Calculated properties

At the rev-vdW-DF2//r²SCAN+rVV10 level, the etch step (*O)3Si(OH) + HCl(g) + H2O(g) → (*O)3SiCl + H2O(g) + H2O(g) (HCl replacing OH, with H2O as the proton's relay) on silanol-terminated alpha-cristobalite SiO₂ (101) surface, 4.9 OH nm⁻², all single silanols (1.63 nm² supercell) (remark: r2SCAN+rVV10 missed its lab check on barriers; a higher saddle may lie on the way; the saddle covers only a later part of the step; the saddle covers only part of the step) shows a reverse barrier from the adsorbed products of 0.37 eV.
According to HISS, an unsaturated As bond with As, Ga and In back-bonds, one each, near the interface of Al₂O₃ on As-terminated In₀.₅Ga₀.₅As(001) (1.3 Å into the In0.5Ga0.5As from interface 1, the upper As-terminated (001) face of In0.5Ga0.5As against Al2O3, total charge +1, reaction: As-H + H on an anion → bare As + H2) (remark: one path at one site in one model; a lower spin state wasn't relaxed; not checked against measurements) has an activation energy for the reverse reaction, E_a,r of 1.41 eV.
At the RPBE//r²SCAN+rVV10 level, the etch step *TiF2 + HCl(g) → *TiF2-Cl + H (on 1 F) (HCl splitting its H-Cl bond) on fluorinated anatase TiO2(101), with 5.2 terminal F and 5.2 bridging F per nm² (cell area 1.16 nm²) (remark: not checked against measurements; other bonds change too; the product isn't quite the equation's) shows a ΔE‡_rev of 1.02 eV.
According to r²SCAN, oxygen vacancy (V_O) close to the interface between amorphous Al₂O₃ and amorphous InGaZnO₄ (0.4 Å into the amorphous Al2O3 from interface 2, total charge 0, reaction: the O vacancy + H2 → 2 H on its cations) (remark: one path at one site in one model; the H2 is bound to the site; not checked against measurements) has an activation energy for the reverse reaction, E_a,r of 0.99 eV.
According to RPBE//r²SCAN+rVV10, the reaction GaCl3(g) → GaCl2* + Cl* (dissociative adsorption; GaCl2 goes to the Ga atom and Cl to the As atom) at a threefold atom at the trench's edge and the dimer atom that it bears (bare Ga and bare As) on clean GaAs(001)-(2×4)β2 (2.55 nm² supercell) (remark: r2SCAN+rVV10 missed its lab check on barriers; one fragment hasn't reached its own site; other bonds change too) has a backward reaction barrier of 0.07 eV.
According to RPBE//r²SCAN+rVV10, the reaction SiH2Cl* → SiHCl* + H* (decomposition of an adsorbed fragment; the group's H moves to a surface Ge atom that is three or more bonds from its site, and its Si atom bonds to a surface Ge atom that is three or more bonds from its site) at the two atoms of one dimer (Ge-SiH2Cl and Ge-Cl) on Si(001) 2×1 surface with the first layer replaced by Ge, without co-adsorbates (2.36 nm² supercell) (remark: r2SCAN+rVV10 missed its lab check on barriers; a lower path may exist; a state with two lone dangling bonds may have a lower, spin-polarized form; other bonds change too) has a backward reaction barrier of 0.81 eV.
According to HISS, a Si dangling bond (backed by two O and one Ge) near the interface of SiO2 on Ge(001) (1.1 Å into the amorphous SiO2 from interface 2, total charge +1, reaction: Si-H + H on an anion → bare Si + H2) (remark: one path at one site in one model; the bonds that change differ from those named; the same calculation in HSE06 missed its lab check) has an activation energy for the reverse reaction, E_a,r of 1.31 eV.
At the r²SCAN+rVV10 level, the reaction Ge2H6(g) → GeH3* + GeH3* (dissociative adsorption; the two halves go to facing atoms of two dimer rows) at whichever two nearby dimer atoms give the lowest path (bare Si and bare Si) on Si(001)-2×1, clean, simulated with four surface dimers per cell (1.18 nm² supercell) (remark: this method missed its lab check on barriers; a spin crossing wasn't calculated; a state with two lone dangling bonds may have a lower, spin-polarized form; its electronic state is in doubt) shows a backward reaction barrier of 2.17 eV.
At the r²SCAN+rVV10 level, a Si dangling bond (backed by three Si, a model of the Pb1 centre) near the interface of SiO₂ layer on Si(001) (0.6 Å into the Si from interface 2, total charge 0, reaction: Si-H + H2O → Si-OH + H2) (remark: one path at one site in one model; the products have a lower arrangement; not checked against measurements) shows an activation energy for the reverse reaction, E_a,r of 1.53 eV and an energy change of the reaction (products minus reactants) of -0.03 eV.
According to RPBE, oxygen vacancy (V_O) close to the interface between amorphous HfO₂ and amorphous InGa₃Zn₂O₈ (0.7 Å into the amorphous InGa3Zn2O8 from interface 1, total charge 0, reaction: the O vacancy + H2 → 2 H on its cations) (remark: one path at one site in one model; an end point may not be fully relaxed; more than one step, with one saddle converged; the products have a lower arrangement; not checked against measurements) has an activation energy for the reverse reaction, E_a,r of 0.32 eV.
At the r²SCAN level, a regular Si-O bond near the interface of amorphous HfO2 on amorphous SiO2 (1.3 Å into the amorphous SiO2 from interface 1, total charge 0, reaction: Si-O + HF → Si-F + H-O) (remark: one path at one site in one model; an end point may not be fully relaxed; more than one step, with one saddle converged; not checked against measurements) shows an activation energy for the reverse reaction, E_a,r of 0.12 eV.
According to HISS, a Si dangling bond back-bonded to three Si atoms near the HfO₂/Si(001) interface (0.6 Å into the Si from interface 1, the upper (001) face of Si against HfO2, total charge 0, reaction: Si-H → bare Si + H in a nearby bond) (remark: one path at one site in one model; the products have a lower arrangement; the same calculation in HSE06 missed its lab check) has an activation energy for the reverse reaction, E_a,r of 0.69 eV and an energy change of the reaction (products minus reactants) of 1.98 eV.